First-principles data

crystal	space group	case	method	remark	result
cubic rhodium (Rh)	Fm-3m	cleavage through a sheet of Be on Rh sites in the (111) plane, 4.0 Be atoms/nm² (1 per 4 primitive surface cells), charge-neutral supercell, cleaved between atomic layers 2.19 Å apart	r²SCAN	-	cohesive stress at a rigid separation of 0.25 Å 28.6 GPa; cohesive stress at a rigid separation of 0.45 Å 34.3 GPa; cohesive stress at a rigid separation of 0.65 Å 32.7 GPa; cohesive stress at a rigid separation of 0.9 Å 27.0 GPa; cohesive stress at a rigid separation of 1.4 Å 15.3 GPa; cohesive stress at a rigid separation of 2.2 Å 5.07 GPa
SrTiO3	Pm-3m	cleavage on the (100) plane, cubic perovskite structure, cut between atomic planes 1.95 Å apart, with Sr and O outermost on one side and Ti and O on the other	r²SCAN	in r2SCAN the structure is unstable, or nearly so, even before it's strained	cohesive stress at a rigid separation of 1.4 Å 8.70 GPa; cohesive stress at a rigid separation of 1.9 Å 4.40 GPa; cohesive stress at a rigid separation of 2.6 Å 1.67 GPa; cohesive stress at a rigid separation of 3.6 Å 0.38 GPa
Si3N4	P63/m	cleavage on the (0001) plane, β-Si3N4-type structure, cut between atomic planes 1.45 Å apart, with Si and N outermost on both sides	r²SCAN	-	cohesive stress at a rigid separation of 1.4 Å 24.0 GPa; cohesive stress at a rigid separation of 1.9 Å 9.73 GPa; cohesive stress at a rigid separation of 2.6 Å 2.91 GPa; cohesive stress at a rigid separation of 3.6 Å 0.65 GPa
hexagonal titanium (Ti)	P6₃/mmc	cleavage on the (0001) plane, cut across the 2.32 Å interlayer gap	r²SCAN	in r2SCAN the structure is unstable, or nearly so, even before it's strained; r2SCAN probably overstates the clean faces' magnetism	cohesive stress at a rigid separation of 1.05 Å 23.5 GPa; cohesive stress at a rigid separation of 1.4 Å 17.6 GPa; cohesive stress at a rigid separation of 1.9 Å 10.8 GPa; cohesive stress at a rigid separation of 2.6 Å 4.77 GPa; cohesive stress at a rigid separation of 3.6 Å 0.50 GPa
cubic aluminum (Al)	Fm-3m	cleavage on the (210) plane, cut across the 0.89 Å interlayer gap	r²SCAN	-	cohesive stress at a rigid separation of 1.4 Å 8.22 GPa; cohesive stress at a rigid separation of 1.9 Å 5.52 GPa; cohesive stress at a rigid separation of 2.6 Å 2.88 GPa; cohesive stress at a rigid separation of 3.6 Å 1.00 GPa
rhombohedral alumina (Al₂O₃)	R-3c	cleavage on the (01-12) plane, corundum phase, O termination on both faces, interlayer spacing 1.35 Å at the cleavage plane	r²SCAN	-	cohesive stress at a rigid separation of 1.05 Å 23.7 GPa; cohesive stress at a rigid separation of 1.4 Å 14.2 GPa; cohesive stress at a rigid separation of 1.9 Å 6.41 GPa; cohesive stress at a rigid separation of 2.6 Å 2.13 GPa; cohesive stress at a rigid separation of 3.6 Å 0.44 GPa
hexagonal tantalum nitride (TaN)	P-6m2	cleavage on the (0001) plane, isostructural with WC, split between atomic planes initially 1.44 Å apart, exposing Ta on one face and N on the opposite face	r²SCAN	r2SCAN probably overstates the clean faces' magnetism	cohesive stress at a rigid separation of 1.05 Å 61.3 GPa; cohesive stress at a rigid separation of 1.4 Å 37.2 GPa; cohesive stress at a rigid separation of 1.9 Å 16.0 GPa; cohesive stress at a rigid separation of 2.6 Å 4.87 GPa; cohesive stress at a rigid separation of 3.6 Å 1.18 GPa
hexagonal carbon (C)	P6₃/mmc	cleavage on the (0001) plane, graphite-like structure, interplanar spacing of 3.33 Å at the cut	r²SCAN+rVV10	-	cohesive stress at a rigid separation of 1.05 Å 1.78 GPa; cohesive stress at a rigid separation of 1.4 Å 1.34 GPa; cohesive stress at a rigid separation of 1.9 Å 0.72 GPa; cohesive stress at a rigid separation of 2.6 Å 0.45 GPa; cohesive stress at a rigid separation of 3.6 Å 0.21 GPa
tetragonal molybdenum disilicide (MoSi₂)	I4/mmm	cleavage on the (100) plane, C11b, Mo–Si/Mo–Si cleavage, interplanar distance 1.60 Å at the cut	r²SCAN	-	cohesive stress at a rigid separation of 0.15 Å 20.8 GPa; cohesive stress at a rigid separation of 0.3 Å 33.6 GPa; cohesive stress at a rigid separation of 0.45 Å 40.5 GPa; cohesive stress at a rigid separation of 0.6 Å 42.8 GPa; cohesive stress at a rigid separation of 0.8 Å 40.6 GPa; cohesive stress at a rigid separation of 1.05 Å 32.3 GPa
cubic titanium nitride (TiN)	Fm-3m	cleavage on the (311) plane, fracture surfaces ending in N and Ti layers respectively, originally 0.64 Å apart	r²SCAN	r2SCAN probably overstates the clean faces' magnetism	cohesive stress at a rigid separation of 1.05 Å 33.3 GPa; cohesive stress at a rigid separation of 1.4 Å 24.2 GPa; cohesive stress at a rigid separation of 1.9 Å 14.0 GPa; cohesive stress at a rigid separation of 2.6 Å 5.39 GPa; cohesive stress at a rigid separation of 3.6 Å 1.36 GPa
trigonal Al₃Ni₂	P-3m1	cleavage on the (0001) plane, D513 structure, cut between atomic planes 1.44 Å apart, with Al outermost on both sides	r²SCAN	-	cohesive stress at a rigid separation of 0.15 Å 12.8 GPa; cohesive stress at a rigid separation of 0.3 Å 19.4 GPa; cohesive stress at a rigid separation of 0.45 Å 23.3 GPa; cohesive stress at a rigid separation of 0.6 Å 24.9 GPa; cohesive stress at a rigid separation of 0.8 Å 24.0 GPa; cohesive stress at a rigid separation of 1.05 Å 20.7 GPa
cubic nickel monoaluminide (NiAl)	Pm-3m	cleavage on the (211) plane, cleavage across an interplanar gap of 1.17 Å, exposing Ni and Al atoms on each side	r²SCAN	-	cohesive stress at a rigid separation of 0.15 Å 15.3 GPa; cohesive stress at a rigid separation of 0.3 Å 24.4 GPa; cohesive stress at a rigid separation of 0.45 Å 28.0 GPa; cohesive stress at a rigid separation of 0.6 Å 28.9 GPa; cohesive stress at a rigid separation of 0.8 Å 27.6 GPa; cohesive stress at a rigid separation of 1.05 Å 23.4 GPa
orthorhombic nickel monosilicide (NiSi)	Pnma	cleavage on the (010) plane, isostructural with MnP, b axis shortest and c longest, split between layers 1.67 Å apart to expose nickel and silicon on each face	r²SCAN	-	cohesive stress at a rigid separation of 1.4 Å 15.9 GPa; cohesive stress at a rigid separation of 1.9 Å 7.17 GPa; cohesive stress at a rigid separation of 2.6 Å 2.83 GPa; cohesive stress at a rigid separation of 3.6 Å 0.62 GPa
cubic scandium trialuminide (Al₃Sc)	Pm-3m	cleavage on the (111) plane, L12 structure, cut between atomic planes 2.36 Å apart, with Al and Sc outermost on both sides	r²SCAN	-	cohesive stress at a rigid separation of 1.4 Å 10.8 GPa; cohesive stress at a rigid separation of 1.9 Å 5.60 GPa; cohesive stress at a rigid separation of 2.6 Å 2.12 GPa; cohesive stress at a rigid separation of 3.6 Å 0.54 GPa
tetragonal magnesium fluoride (MgF₂)	P4₂/mnm	cleavage on the (110) plane, tetragonal rutile structure, split between adjacent fluorine planes spaced 0.69 Å apart	r²SCAN	-	cohesive stress at a rigid separation of 0.15 Å 10.7 GPa; cohesive stress at a rigid separation of 0.3 Å 14.4 GPa; cohesive stress at a rigid separation of 0.4 Å 14.9 GPa; cohesive stress at a rigid separation of 0.45 Å 14.8 GPa; cohesive stress at a rigid separation of 0.6 Å 13.9 GPa; cohesive stress at a rigid separation of 0.8 Å 11.7 GPa
hexagonal zinc (Zn)	P6₃/mmc	cleavage on the (0001) plane, cut across the 2.46 Å interlayer gap	r²SCAN	-	cohesive stress at a rigid separation of 1.4 Å 2.71 GPa; cohesive stress at a rigid separation of 1.9 Å 2.11 GPa; cohesive stress at a rigid separation of 2.6 Å 1.38 GPa; cohesive stress at a rigid separation of 3.6 Å 0.21 GPa
hexagonal cobalt (Co)	P6₃/mmc	cleavage through a sheet of Ga on Co sites in the (0001) plane, 4.78 Ga atoms/nm² (1 per 4 primitive surface cells), charge-neutral supercell, cleaved between atomic layers 1.98 Å apart	GGA-PBEsol	-	cohesive stress at a rigid separation of 0.25 Å 25.9 GPa; cohesive stress at a rigid separation of 0.45 Å 32.2 GPa; cohesive stress at a rigid separation of 0.52 Å 32.6 GPa; cohesive stress at a rigid separation of 0.65 Å 31.6 GPa; cohesive stress at a rigid separation of 0.9 Å 26.8 GPa; cohesive stress at a rigid separation of 1.4 Å 15.6 GPa
cubic titanium carbide (TiC)	Fm-3m	cleavage on the (100) plane, cleavage across an interplanar gap of 2.16 Å, exposing Ti and C atoms on each side	r²SCAN	-	cohesive stress at a rigid separation of 1.4 Å 11.0 GPa; cohesive stress at a rigid separation of 1.9 Å 4.90 GPa; cohesive stress at a rigid separation of 2.6 Å 1.63 GPa; cohesive stress at a rigid separation of 3.6 Å 0.28 GPa
cubic cobalt disilicide (CoSi₂)	Fm-3m	cleavage on the (111) plane, fluorite lattice, both fracture surfaces ending in Si layers, originally 1.53 Å apart	r²SCAN	-	cohesive stress at a rigid separation of 0.15 Å 20.1 GPa; cohesive stress at a rigid separation of 0.3 Å 29.0 GPa; cohesive stress at a rigid separation of 0.45 Å 31.5 GPa; cohesive stress at a rigid separation of 0.6 Å 30.0 GPa; cohesive stress at a rigid separation of 0.8 Å 25.1 GPa; cohesive stress at a rigid separation of 1.05 Å 18.1 GPa
cubic rhodium aluminide (RhAl)	Pm-3m	cleavage on the (111) plane, fracture surfaces ending in Al and Rh layers respectively, originally 0.86 Å apart	r²SCAN	-	cohesive stress at a rigid separation of 1.4 Å 20.3 GPa; cohesive stress at a rigid separation of 1.9 Å 12.4 GPa; cohesive stress at a rigid separation of 2.6 Å 5.08 GPa; cohesive stress at a rigid separation of 3.6 Å 1.44 GPa
cubic silicon (Si)	Fd-3m	cleavage through a sheet of As on Si sites in the (111) plane, 1.95 As atoms/nm² (1 per 4 primitive surface cells), charge-neutral supercell, cleaved between atomic layers 2.36 Å apart	r²SCAN	-	cohesive stress at a rigid separation of 0.25 Å 15.7 GPa; cohesive stress at a rigid separation of 0.45 Å 18.9 GPa; cohesive stress at a rigid separation of 0.53 Å 19.1 GPa; cohesive stress at a rigid separation of 0.65 Å 18.8 GPa; cohesive stress at a rigid separation of 0.9 Å 16.4 GPa; cohesive stress at a rigid separation of 1.4 Å 11.5 GPa
cubic copper (Cu)	Fm-3m	cleavage through a sheet of Y on Cu sites in the (111) plane, 4.52 Y atoms/nm² (1 per 4 primitive surface cells), charge-neutral supercell, cleaved between atomic layers 2.06 Å apart	r²SCAN	-	cohesive stress at a rigid separation of 2.2 Å 3.79 GPa
cubic aluminum arsenide (AlAs)	F-43m	cleavage on the (110) plane, cleavage across an interplanar gap of 2.01 Å, exposing Al and As atoms on each side	r²SCAN	-	cohesive stress at a rigid separation of 1.05 Å 15.1 GPa; cohesive stress at a rigid separation of 1.4 Å 11.2 GPa; cohesive stress at a rigid separation of 1.9 Å 6.01 GPa; cohesive stress at a rigid separation of 2.6 Å 2.15 GPa; cohesive stress at a rigid separation of 3.6 Å 0.48 GPa
tetragonal titanium aluminide (TiAl)	P4/mmm	cleavage on the (001) plane, L10, fracture between atomic planes spaced 2.03 Å apart, exposing Ti on one face and Al on the other	r²SCAN	r2SCAN probably overstates the clean faces' magnetism	cohesive stress at a rigid separation of 0.15 Å 9.66 GPa; cohesive stress at a rigid separation of 0.3 Å 16.3 GPa; cohesive stress at a rigid separation of 0.45 Å 20.9 GPa; cohesive stress at a rigid separation of 0.6 Å 23.8 GPa; cohesive stress at a rigid separation of 0.8 Å 25.1 GPa; cohesive stress at a rigid separation of 1.05 Å 23.8 GPa